Calculations on MgLi₂F₄ (Fd3̄m, no. 227) with r2SCAN+rVV10 yield an energy of formation of -3.40 eV per atom.
With r2SCAN meta-GGA, we obtain for TaHfLaO₆ (Pmc2₁, no. 26) a volume of 13.4 Å³ per atom.
With r2SCAN+rVV10, we obtain for TlCl (Pnma) a net moment of 0.00 μB per atom.
With r2SCAN meta-GGA, we obtain for Zr₃N₂Cl₂ (P6₃/mmc, no. 194) a density of 5.17 g/cm³, an energy above competing phases of 64 meV/atom, a cohesive energy of 6.07 eV/atom and a states at Fermi level of 0.18 per eV per atom.
With r2SCAN+rVV10, we obtain for W₃TaCsTe₂S₆ (P6̄m2, no. 187) a net moment of 0.00 μB per atom.
With r2SCAN+rVV10, we obtain for LiSb₂Te₂ (Cm, no. 8) an energy of formation of -0.37 eV per atom.
Calculations on ordered Hg₀.₅Cd₀.₅P₂ (F222, no. 22) with HSE06 hybrid DFT yield a computed band gap of 0.68 eV.
Calculations on the (111) face of MoYN₂ (Pnma, no. 62) with r2SCAN meta-GGA yield a work function of 3.44 eV.